First-principles data

YCuS₂ (P2₁/c), (11-1) slab by r²SCAN → surface energy 0.58 J/m²
Bi₂Mg₁₀Te₇ (P2₁), (001) slab by r²SCAN+rVV10 → surface energy 0.43 J/m²
K₂NaScO₃ (Cmme), (221) slab by r²SCAN → surface energy 0.71 J/m²
HfTi₄N (C2/c), (11-3) slab by r²SCAN → surface energy 2.31 J/m²
Ca4P2Te (I-42d), (321) surface by r²SCAN → surface energy 0.70 J/m²
B20 CoSi (P213), (201) surface, no spin by r²SCAN → surface energy 2.25 J/m²
rock salt RbF, (210) slab by r²SCAN → surface energy 0.31 J/m²
Pb₂ScRuO₆ (C2/m), (100) slab by r²SCAN → surface energy 0.90 J/m²
NiPd₂Zn (P4/mmm), (100) slab by r²SCAN → surface energy 1.57 J/m²
K₅Ag₈ScF₃₂ (P422), (110) slab by r²SCAN → surface energy 0.26 J/m²
tetragonal Mo₅Si₃, (001) slab by r²SCAN → surface energy 2.42 J/m²
FeIr3 (Pm-3m), (221) surface by r²SCAN → surface energy 2.58 J/m²